Computed values

Task: estimate the DFT-PBE result for Al3SbAs2 [P3m1].
Answer: computed band gap 0.62 eV